Computed values

We ran rSCAN on silicon monotelluride (SiTe) [P6$_3$/mmc] (remark: doubtful: it includes the strain energy of another functional's geometry) and found that its energy relative to the Cmc21 structure is 416.1 meV/atom.

We ran vdW-DF on copper germanium sulphide (Cu$_2$GeS$_3$) [P31m] (remark: doubtful: it includes the strain energy of another functional's geometry) and found that its energy relative to the Cmc21 structure is 79.95 meV/atom.